Computed values

- hexagonal Ru (P6<sub>3</sub>/mmc, No. 194), Ta_Ru-C_i pair, 96-site cell, d<sub>pair</sub> = 2.12 Å, 4 host neighbors in common, CN(C–Ru) = 5: DFT (r2SCAN) (remark: not checked against measurements) binding energy of the complex (positive if association is favoured) 0.245 eV
- one Pb atom on free-standing monolayer 1T-ZrS2 with one S vacancy in the upper face: r2SCAN+rVV10 (remark: this method missed its lab check) binding energy at the most stable site, relative to the free atom (positive = bound) 2.95 eV, transition-state energy relative to the isolated atom, for passage through the sheet 0.85 eV, relative energy of the deepest site (zero: Pb atom in its bulk) 0.15 eV, energy relative to bulk Pb at the transition state for passing through 3.95 eV, energy at the most stable site relative to an adatom on the pristine sheet -0.62 eV, energy difference between the penetration transition state and an adatom on the pristine sheet, positive if the transition state is higher 3.18 eV
- one Sn atom on free-standing monolayer 1H-MoSe2 with O in place of one Se of the upper face: r2SCAN+rVV10 (remark: this method missed its lab check) binding energy at the most stable site, relative to the free atom (positive = bound) 1.45 eV, transition-state energy relative to the isolated atom, for passage through the sheet 2.92 eV, relative energy of the deepest site (zero: Sn atom in its bulk) 1.94 eV, energy relative to bulk Sn at the transition state for passing through 6.31 eV, energy at the most stable site relative to an adatom on the pristine sheet -0.33 eV, energy difference between the penetration transition state and an adatom on the pristine sheet, positive if the transition state is higher 4.04 eV
- Ca adatom on a free-standing 1H-MoTe<sub>2</sub> monolayer containing a single top-layer Te vacancy: rev-vdW-DF2 on r2SCAN+rVV10 geometries (remark: the same calculation in r2SCAN+rVV10 missed its lab check) binding energy at the most stable site, relative to the free atom (positive = bound) 3.36 eV, transition-state energy relative to the isolated atom, for passage through the sheet 0.46 eV, energy at the most stable site relative to an adatom on the pristine sheet -2.41 eV, energy difference between the penetration transition state and an adatom on the pristine sheet, positive if the transition state is higher 1.41 eV
- cubic Al (Fm-3m, No. 225), Ti_Al-B_i pair, 108-site supercell, pair separation 4.46 Å, 1 common host neighbor, B coordinated by 6 Al: RPBE on rescaled r2SCAN geometries (remark: not checked against measurements; the interaction reaches far, so further shells and periodic images may matter; may not be converged with the k-mesh) binding energy of the complex (positive if association is favoured) 0.093 eV
- one B guest atom on free-standing monolayer h-BN containing a four-atom pore (one N site and its three neighbours) whose 6 rim atoms each bear one H: r2SCAN+rVV10 (remark: barely checked against measurements; a lower state that displaces an atom of the sheet isn't counted) binding energy at the most stable site (relative to the free atom, positive if bound) 2.48 eV, energy relative to an adatom on the pristine sheet, at its deepest site -1.85 eV
- Mo (Im-3m), Cu-H pair (Cu on Mo's site and interstitial H), 108-site supercell: PBEsol on rescaled r2SCAN geometries (remark: not checked against measurements) maximum binding energy among the configurations examined (attraction positive) 0.415 eV
- one Ca atom on an ideal, vacancy-free InSe ML membrane (freestanding): rev-vdW-DF2 on r2SCAN+rVV10 geometries (remark: the same calculation in r2SCAN+rVV10 missed its lab check; may not be converged; a lower state that displaces an atom of the sheet isn't counted) binding energy at the most stable site, relative to the free atom (positive = bound) 1.65 eV